Relaxed structures from a DFT study of MoI4 adsorbed on Si-terminated Mo3Si(110) precovered with 7.4 Cl per nm²

They can include metastable forms and reference structures, such as a clean host or a free molecule. Learned potentials proposed many of the starting structures, and made any amorphous part.

A slab (Cl10I4Mo49Si24, net moment 1.7 μB), relaxed in rev-vdW-DF2 with the first 32 atoms held:
87
Lattice="11.9807 0 0 -3.9936 11.2955 0 0 0 27.5" pbc="T T F"
Si 5.99 0 6
Si 9.984 1.412 6
Si 1.997 2.824 6
Si 5.99 4.236 6
Si -1.997 5.648 6
Si 1.997 7.06 6
Si 5.99 8.472 6
Si -1.997 9.884 6
Mo 0.499 0.706 6.865
Mo 3.494 0.706 6.865
Mo -0.499 3.53 6.865
Mo 8.486 3.53 6.865
Mo 4.493 6.354 6.865
Mo 7.488 6.354 6.865
Mo 0.499 9.178 6.865
Mo 3.494 9.178 6.865
Mo 7.987 0.706 7.729
Mo 5.99 2.118 7.729
Mo 3.994 3.53 7.729
Mo 1.997 4.942 7.729
Mo 0 6.354 7.729
Mo -1.997 7.766 7.729
Mo 7.987 9.178 7.729
Mo 5.99 10.589 7.729
Mo 1.498 2.118 8.594
Mo 10.483 2.118 8.594
Mo 6.489 4.942 8.594
Mo 9.485 4.942 8.594
Mo 2.496 7.766 8.594
Mo 5.491 7.766 8.594
Mo -1.498 10.589 8.594
Mo 1.498 10.589 8.594
Si 11.961 0.005 9.449
Si 3.995 1.407 9.43
Si 7.99 2.815 9.42
Si 0.003 4.241 9.43
Si 7.993 7.073 9.436
Si 0.018 8.451 9.409
Si 3.996 9.894 9.423
Si 3.988 5.655 9.465
Mo 5.401 3.474 10.32
Mo 2.553 3.614 10.334
Mo -1.424 6.434 10.313
Mo -2.553 9.128 10.312
Mo 6.519 9.235 10.34
Mo 9.411 0.621 10.377
Mo 6.574 0.789 10.355
Mo 1.465 6.244 10.351
Mo 1.993 0.701 11.136
Mo 0.028 2.144 11.111
Mo 9.989 3.537 11.139
Mo 7.978 4.954 11.059
Mo 2.01 9.187 11.083
Mo -0.036 10.565 11.078
Mo 5.99 6.372 11.153
Mo 4.016 7.778 11.178
Mo 4.359 1.982 12.028
Mo 8.413 7.703 12.041
Mo -0.4 7.974 12.006
Mo 7.669 2.332 12.076
Mo 7.587 10.671 12.062
Mo 0.371 4.74 12.195
Mo 4.297 10.367 12.19
Mo 3.566 5.05 12.278
Si 9.954 5.669 12.632
Si 1.917 11.245 12.639
Si 9.988 1.433 12.696
Si 5.97 4.262 12.67
Si 2.011 7.052 12.677
Si 2.039 2.816 12.776
Si -2.037 9.842 12.848
Si 6.055 8.469 12.856
Cl 0.858 7.893 14.339
Cl 11.019 0.491 14.373
Cl 4.988 0.886 14.355
Cl 7.072 3.398 14.379
Cl 9.111 6.451 14.448
Cl 4 10.491 14.545
Cl 0.078 4.75 14.619
Cl 1.899 2.162 14.924
Cl 6.062 7.999 14.909
Cl -1.813 10.058 14.937
I 3.677 5.229 15.093
Mo 1.501 4.037 16.544
I -0.623 2.748 17.481
I 1.106 6.289 17.84
I 3.271 2.902 18.137

A slab (Cl10I4Mo49Si24, net moment 0.7 μB), relaxed in rev-vdW-DF2 with the first 32 atoms held:
87
Lattice="11.9807 0 0 -3.9936 11.2955 0 0 0 27.5" pbc="T T F"
Si 5.99 0 6
Si 9.984 1.412 6
Si 1.997 2.824 6
Si 5.99 4.236 6
Si -1.997 5.648 6
Si 1.997 7.06 6
Si 5.99 8.472 6
Si -1.997 9.884 6
Mo 0.499 0.706 6.865
Mo 3.494 0.706 6.865
Mo -0.499 3.53 6.865
Mo 8.486 3.53 6.865
Mo 4.493 6.354 6.865
Mo 7.488 6.354 6.865
Mo 0.499 9.178 6.865
Mo 3.494 9.178 6.865
Mo 7.987 0.706 7.729
Mo 5.99 2.118 7.729
Mo 3.994 3.53 7.729
Mo 1.997 4.942 7.729
Mo 0 6.354 7.729
Mo -1.997 7.766 7.729
Mo 7.987 9.178 7.729
Mo 5.99 10.589 7.729
Mo 1.498 2.118 8.594
Mo 10.483 2.118 8.594
Mo 6.489 4.942 8.594
Mo 9.485 4.942 8.594
Mo 2.496 7.766 8.594
Mo 5.491 7.766 8.594
Mo -1.498 10.589 8.594
Mo 1.498 10.589 8.594
Si 4.018 1.441 9.405
Si 7.995 2.828 9.426
Si 0.002 4.247 9.449
Si 7.971 7.042 9.444
Si 0.011 8.458 9.386
Si 3.992 5.651 9.463
Si 4.002 9.889 9.462
Si 7.968 11.294 9.452
Mo 6.573 0.763 10.314
Mo 2.499 3.577 10.322
Mo -1.398 6.418 10.311
Mo -2.579 9.111 10.279
Mo 9.437 0.633 10.37
Mo 5.454 3.507 10.388
Mo 1.467 6.274 10.364
Mo 6.524 9.277 10.359
Mo -0.007 10.573 10.999
Mo 1.974 0.695 11.103
Mo 8.005 4.933 11.105
Mo 5.968 6.396 11.13
Mo 2.009 9.167 11.127
Mo -0.006 2.098 11.175
Mo 9.99 3.515 11.151
Mo 4.021 7.801 11.185
Mo 4.309 1.939 11.974
Mo 7.58 2.243 12.038
Mo 8.412 7.703 11.987
Mo -0.296 7.946 11.982
Mo 3.481 5.029 12.067
Mo 0.386 4.742 12.193
Mo 4.415 10.505 12.319
Mo 7.587 10.715 12.295
Si -1.931 5.652 12.623
Si -1.928 9.867 12.609
Si 1.939 11.263 12.623
Si 9.931 1.392 12.804
Si 1.991 2.756 12.844
Si 2.039 7.079 12.827
Si 6.062 8.594 12.807
Si 5.508 3.728 13.141
Cl 6.847 5.478 13.244
Cl 4.62 0.719 14.238
Cl -0.745 9.041 14.292
Cl 9.323 6.576 14.412
Cl 7.085 2.788 14.497
Cl 0.19 4.875 14.55
Cl 4.191 4.82 14.586
Cl -3.51 10.676 14.688
Mo 6.105 10.672 14.661
Cl 1.97 2.284 14.9
Cl 2.185 7.399 14.905
I 3.492 10.575 15.075
I 10.283 2.094 15.3
I 6.071 7.95 15.358
I 6.325 10.685 17.544

A slab (Cl10I4Mo49Si24, net moment 1.7 μB), relaxed in rev-vdW-DF2 with the first 32 atoms held:
87
Lattice="11.9807 0 0 -3.9936 11.2955 0 0 0 27.5" pbc="T T F"
Si 5.99 0 6
Si 9.984 1.412 6
Si 1.997 2.824 6
Si 5.99 4.236 6
Si -1.997 5.648 6
Si 1.997 7.06 6
Si 5.99 8.472 6
Si -1.997 9.884 6
Mo 0.499 0.706 6.865
Mo 3.494 0.706 6.865
Mo -0.499 3.53 6.865
Mo 8.486 3.53 6.865
Mo 4.493 6.354 6.865
Mo 7.488 6.354 6.865
Mo 0.499 9.178 6.865
Mo 3.494 9.178 6.865
Mo 7.987 0.706 7.729
Mo 5.99 2.118 7.729
Mo 3.994 3.53 7.729
Mo 1.997 4.942 7.729
Mo 0 6.354 7.729
Mo -1.997 7.766 7.729
Mo 7.987 9.178 7.729
Mo 5.99 10.589 7.729
Mo 1.498 2.118 8.594
Mo 10.483 2.118 8.594
Mo 6.489 4.942 8.594
Mo 9.485 4.942 8.594
Mo 2.496 7.766 8.594
Mo 5.491 7.766 8.594
Mo -1.498 10.589 8.594
Mo 1.498 10.589 8.594
Si 3.991 1.422 9.418
Si -0.002 4.236 9.443
Si 3.978 5.653 9.418
Si 7.983 7.059 9.418
Si 4.004 9.889 9.441
Si 7.984 11.274 9.414
Si 7.98 2.823 9.451
Si 0.008 8.463 9.462
Mo 9.438 0.662 10.325
Mo 6.532 0.751 10.326
Mo 5.433 3.454 10.318
Mo 2.54 3.637 10.329
Mo -1.43 6.425 10.343
Mo -2.518 9.064 10.32
Mo 1.405 6.274 10.36
Mo 6.534 9.255 10.376
Mo 2 0.699 11.05
Mo -0.021 2.114 11.14
Mo 7.999 4.952 11.109
Mo 5.98 6.347 11.109
Mo 3.989 7.77 11.082
Mo 9.989 3.541 11.155
Mo 1.993 9.188 11.168
Mo 0.015 10.589 11.154
Mo 4.401 1.944 12.016
Mo 8.388 7.567 12.032
Mo 7.601 10.812 12.01
Mo 7.568 2.199 12.059
Mo 3.668 5.12 12.066
Mo 4.372 10.513 12.061
Mo 0.36 4.751 12.226
Mo -0.421 7.874 12.271
Si 2.002 2.785 12.632
Si 5.974 4.216 12.694
Si 1.992 7.074 12.684
Si 5.918 8.452 12.741
Si -1.986 9.873 12.656
Si 9.929 1.392 12.838
Si 9.963 5.67 12.796
Si 6.015 0.055 12.86
Cl 7.329 7.662 14.336
Cl -3.184 10.613 14.345
Cl 3.153 2.226 14.403
Cl 3.171 6.228 14.366
Cl 4.751 9.542 14.392
Cl 6.879 3.271 14.452
Cl 0.496 4.518 14.669
Cl 10.181 1.649 14.907
Cl 1.744 11.086 14.936
Cl 9.461 5.249 14.98
I -0.336 8.099 15.061
Mo -0.626 5.698 16.577
I -0.976 3.395 17.826
I 1.646 6.263 17.793
I -2.331 7.042 18.084

A slab (Cl10I4Mo49Si24, net moment 0.9 μB), relaxed in rev-vdW-DF2 with the first 32 atoms held:
87
Lattice="11.9807 0 0 -3.9936 11.2955 0 0 0 27.5" pbc="T T F"
Si 5.99 0 6
Si 9.984 1.412 6
Si 1.997 2.824 6
Si 5.99 4.236 6
Si -1.997 5.648 6
Si 1.997 7.06 6
Si 5.99 8.472 6
Si -1.997 9.884 6
Mo 0.499 0.706 6.865
Mo 3.494 0.706 6.865
Mo -0.499 3.53 6.865
Mo 8.486 3.53 6.865
Mo 4.493 6.354 6.865
Mo 7.488 6.354 6.865
Mo 0.499 9.178 6.865
Mo 3.494 9.178 6.865
Mo 7.987 0.706 7.729
Mo 5.99 2.118 7.729
Mo 3.994 3.53 7.729
Mo 1.997 4.942 7.729
Mo 0 6.354 7.729
Mo -1.997 7.766 7.729
Mo 7.987 9.178 7.729
Mo 5.99 10.589 7.729
Mo 1.498 2.118 8.594
Mo 10.483 2.118 8.594
Mo 6.489 4.942 8.594
Mo 9.485 4.942 8.594
Mo 2.496 7.766 8.594
Mo 5.491 7.766 8.594
Mo -1.498 10.589 8.594
Mo 1.498 10.589 8.594
Si 3.987 1.406 9.428
Si 7.962 2.8 9.414
Si 0.021 4.231 9.425
Si 7.976 7.082 9.398
Si 0.003 8.491 9.448
Si 7.992 11.275 9.44
Si 3.995 5.641 9.459
Si 3.998 9.878 9.462
Mo 9.473 0.652 10.321
Mo 5.418 3.484 10.308
Mo 1.481 6.258 10.334
Mo -1.424 6.424 10.28
Mo 6.52 0.733 10.39
Mo 2.555 3.603 10.354
Mo -2.607 9.091 10.363
Mo 6.528 9.256 10.394
Mo 8.018 4.973 11.031
Mo 1.991 0.719 11.147
Mo 10.021 3.532 11.068
Mo 5.989 6.378 11.137
Mo 2.012 9.138 11.122
Mo -0.02 10.598 11.105
Mo 0 2.122 11.155
Mo 3.954 7.729 11.161
Mo 4.391 2.019 12.04
Mo 7.652 2.311 11.978
Mo -0.433 7.823 11.988
Mo 4.471 10.55 12.059
Mo 0.457 4.822 12.165
Mo 8.28 7.463 12.153
Mo 7.608 10.807 12.188
Mo 3.588 5.033 12.308
Si 6.035 4.28 12.629
Si 9.987 5.622 12.626
Si -2.038 9.899 12.637
Si 9.974 1.492 12.833
Si 2.027 2.837 12.777
Si 1.925 6.941 12.796
Si 5.856 8.448 12.809
Si 6.423 0.588 13.194
Cl 1.159 10.084 13.229
Cl 7.342 3.625 14.276
Cl -1.301 9.007 14.427
Cl 4.777 1.486 14.51
Cl 8.202 7.114 14.489
Cl 7.802 10.626 14.525
Mo 1.702 4.893 14.622
Cl 3.711 10.859 14.644
Cl 10.037 1.904 14.897
Cl 1.616 2.4 14.902
Cl 5.43 8.289 14.851
I -1.02 5.162 15.01
I 4.332 4.938 15.072
I 1.88 7.606 15.362
I 1.411 4.643 17.448

A slab (Cl10I4Mo49Si24, net moment 1.8 μB), relaxed in rev-vdW-DF2 with the first 32 atoms held:
87
Lattice="11.9807 0 0 -3.9936 11.2955 0 0 0 27.5" pbc="T T F"
Si 5.99 0 6
Si 9.984 1.412 6
Si 1.997 2.824 6
Si 5.99 4.236 6
Si -1.997 5.648 6
Si 1.997 7.06 6
Si 5.99 8.472 6
Si -1.997 9.884 6
Mo 0.499 0.706 6.865
Mo 3.494 0.706 6.865
Mo -0.499 3.53 6.865
Mo 8.486 3.53 6.865
Mo 4.493 6.354 6.865
Mo 7.488 6.354 6.865
Mo 0.499 9.178 6.865
Mo 3.494 9.178 6.865
Mo 7.987 0.706 7.729
Mo 5.99 2.118 7.729
Mo 3.994 3.53 7.729
Mo 1.997 4.942 7.729
Mo 0 6.354 7.729
Mo -1.997 7.766 7.729
Mo 7.987 9.178 7.729
Mo 5.99 10.589 7.729
Mo 1.498 2.118 8.594
Mo 10.483 2.118 8.594
Mo 6.489 4.942 8.594
Mo 9.485 4.942 8.594
Mo 2.496 7.766 8.594
Mo 5.491 7.766 8.594
Mo -1.498 10.589 8.594
Mo 1.498 10.589 8.594
Si 3.979 1.416 9.428
Si 0.017 4.237 9.438
Si 3.986 5.62 9.41
Si 7.977 7.065 9.428
Si 4.01 9.871 9.426
Si -3.991 11.292 9.421
Si 7.987 2.813 9.463
Si -0.015 8.48 9.452
Mo 9.437 0.624 10.332
Mo 6.527 0.763 10.332
Mo 5.463 3.442 10.322
Mo 1.437 6.303 10.322
Mo -1.457 6.426 10.308
Mo -2.581 9.092 10.332
Mo 2.535 3.595 10.393
Mo 6.58 9.279 10.362
Mo 1.981 0.671 11.123
Mo -0.006 2.105 11.125
Mo 9.994 3.565 11.109
Mo 6.002 6.348 11.095
Mo 3.955 7.736 11.079
Mo 1.99 9.172 11.14
Mo 0.021 10.584 11.125
Mo 8.007 4.962 11.162
Mo 4.425 1.914 12.031
Mo 3.628 5.162 12.016
Mo 4.329 10.437 12.01
Mo 7.524 2.22 12.11
Mo 0.407 4.849 12.057
Mo -0.413 7.832 12.103
Mo 8.33 7.594 12.192
Mo 7.684 10.85 12.23
Si 5.914 8.445 12.615
Si 9.982 1.463 12.657
Si 6.01 4.171 12.705
Si -1.973 9.833 12.658
Si 1.968 2.762 12.757
Si -1.935 5.673 12.776
Si 1.969 7.031 12.845
Si 6.017 0.018 12.859
Cl 3.378 1.92 14.343
Cl 4.948 9.367 14.331
Cl 0.845 3.838 14.391
Cl 4.787 4.974 14.365
Cl 8.861 1.897 14.451
Cl 7.912 7.594 14.614
Cl 7.739 11.046 14.593
Cl 2.303 7.233 14.927
I -0.821 8.809 14.867
Cl 9.868 5.159 14.954
Cl 1.933 11.057 14.959
Mo 9.404 7.13 16.506
I 7.594 5.6 17.679
I -0.405 6.405 17.806
I -3.214 9.301 17.844

A slab (Cl10I4Mo49Si24, net moment 1.8 μB), relaxed in rev-vdW-DF2 with the first 32 atoms held:
87
Lattice="11.9807 0 0 -3.9936 11.2955 0 0 0 27.5" pbc="T T F"
Si 5.99 0 6
Si 9.984 1.412 6
Si 1.997 2.824 6
Si 5.99 4.236 6
Si -1.997 5.648 6
Si 1.997 7.06 6
Si 5.99 8.472 6
Si -1.997 9.884 6
Mo 0.499 0.706 6.865
Mo 3.494 0.706 6.865
Mo -0.499 3.53 6.865
Mo 8.486 3.53 6.865
Mo 4.493 6.354 6.865
Mo 7.488 6.354 6.865
Mo 0.499 9.178 6.865
Mo 3.494 9.178 6.865
Mo 7.987 0.706 7.729
Mo 5.99 2.118 7.729
Mo 3.994 3.53 7.729
Mo 1.997 4.942 7.729
Mo 0 6.354 7.729
Mo -1.997 7.766 7.729
Mo 7.987 9.178 7.729
Mo 5.99 10.589 7.729
Mo 1.498 2.118 8.594
Mo 10.483 2.118 8.594
Mo 6.489 4.942 8.594
Mo 9.485 4.942 8.594
Mo 2.496 7.766 8.594
Mo 5.491 7.766 8.594
Mo -1.498 10.589 8.594
Mo 1.498 10.589 8.594
Si 3.989 1.418 9.427
Si 7.968 2.84 9.431
Si 0.019 4.22 9.432
Si 3.999 5.642 9.426
Si 7.984 7.07 9.418
Si -3.99 11.285 9.419
Si -0.01 8.461 9.453
Si 4.004 9.894 9.453
Mo 9.438 0.64 10.333
Mo 6.535 0.791 10.321
Mo 1.453 6.271 10.321
Mo -1.451 6.418 10.332
Mo -2.53 9.096 10.322
Mo 6.524 9.259 10.323
Mo 5.39 3.437 10.381
Mo 2.596 3.621 10.38
Mo 2.001 0.709 11.109
Mo -0.038 2.094 11.088
Mo 9.984 3.53 11.134
Mo 8.026 4.967 11.088
Mo 5.986 6.351 11.108
Mo 1.997 9.178 11.077
Mo 3.989 7.764 11.161
Mo 0.004 10.592 11.159
Mo 7.634 2.249 12.018
Mo 0.357 4.816 12.019
Mo 8.406 7.586 12.037
Mo 7.569 10.765 12.038
Mo -0.467 7.878 12.122
Mo 4.46 10.478 12.124
Mo 4.289 1.847 12.244
Mo 3.691 5.21 12.234
Si 1.921 2.79 12.649
Si 6.066 4.269 12.647
Si 1.966 7.085 12.673
Si 6.003 8.539 12.713
Si -2.008 9.816 12.711
Si 2.023 11.273 12.667
Si 9.965 1.38 12.857
Si -1.973 5.68 12.858
Cl 7.033 3.346 14.353
Cl 0.956 3.704 14.356
Cl 7.179 7.682 14.381
Cl -3.169 10.658 14.387
Cl 0.888 7.659 14.48
Cl 3.108 10.729 14.475
Cl 4.163 1.77 14.606
Cl 3.819 5.273 14.592
Cl 10.146 1.662 14.945
Cl 9.823 5.389 14.947
I 4.375 8.368 17.046
I 5.552 4.388 17.83
I 1.437 5.442 17.811
Mo 3.827 6.22 18.352
I 3.96 6.763 20.865

A slab (Cl10Mo48Si24), relaxed in rev-vdW-DF2 with the first 32 atoms held:
82
Lattice="11.9807 0 0 -3.9936 11.2955 0 0 0 27.5" pbc="T T F"
Si 5.99 0 6
Si 9.984 1.412 6
Si 1.997 2.824 6
Si 5.99 4.236 6
Si -1.997 5.648 6
Si 1.997 7.06 6
Si 5.99 8.472 6
Si -1.997 9.884 6
Mo 0.499 0.706 6.865
Mo 3.494 0.706 6.865
Mo -0.499 3.53 6.865
Mo 8.486 3.53 6.865
Mo 4.493 6.354 6.865
Mo 7.488 6.354 6.865
Mo 0.499 9.178 6.865
Mo 3.494 9.178 6.865
Mo 7.987 0.706 7.729
Mo 5.99 2.118 7.729
Mo 3.994 3.53 7.729
Mo 1.997 4.942 7.729
Mo 0 6.354 7.729
Mo -1.997 7.766 7.729
Mo 7.987 9.178 7.729
Mo 5.99 10.589 7.729
Mo 1.498 2.118 8.594
Mo 10.483 2.118 8.594
Mo 6.489 4.942 8.594
Mo 9.485 4.942 8.594
Mo 2.496 7.766 8.594
Mo 5.491 7.766 8.594
Mo -1.498 10.589 8.594
Mo 1.498 10.589 8.594
Si 3.999 1.4 9.437
Si 8.001 2.807 9.416
Si -0.008 4.25 9.427
Si 7.994 7.073 9.443
Si 0.01 8.455 9.404
Si 3.995 9.897 9.425
Si 11.962 0.006 9.46
Si 3.985 5.656 9.457
Mo 5.436 3.452 10.3
Mo 2.531 3.592 10.338
Mo 1.435 6.266 10.347
Mo -1.435 6.438 10.344
Mo -2.552 9.135 10.319
Mo 6.518 9.232 10.338
Mo 9.419 0.621 10.383
Mo 6.576 0.788 10.364
Mo 1.995 0.711 11.138
Mo 0.042 2.148 11.115
Mo 9.99 3.535 11.133
Mo 7.972 4.947 11.061
Mo 5.988 6.357 11.149
Mo 2.011 9.18 11.084
Mo -0.039 10.57 11.082
Mo 4.02 7.783 11.167
Mo 4.387 2.054 12.032
Mo 8.405 7.714 12.047
Mo -0.375 8.002 12.014
Mo 7.67 2.344 12.085
Mo 3.527 4.983 12.088
Mo 7.578 10.64 12.074
Mo 0.371 4.723 12.163
Mo 4.31 10.361 12.191
Si 9.937 5.634 12.645
Si 1.929 11.228 12.63
Si 9.999 1.443 12.697
Si 5.943 4.238 12.693
Si 2.039 7.017 12.688
Si 2.041 2.811 12.886
Si 6.045 8.449 12.87
Si -2.026 9.864 12.855
Cl 5.02 0.856 14.336
Cl 0.825 7.876 14.322
Cl 11.05 0.545 14.373
Cl 7.128 3.38 14.39
Cl 9.056 6.522 14.394
Cl -0.066 4.744 14.505
Cl 4.043 10.517 14.543
Cl 2.027 2.346 14.934
Cl 5.88 7.822 14.878
Cl -1.822 10.093 14.939
